DFT results

## ScCuSnSe2Te (No. 63)
PBEsol results
volume: 23 A^3/atom

## Ba4Sr3Ca2(010) (No. 12), thickness t = 10.0 Å
vdW-DF3-opt2 results
work function: 2.7 eV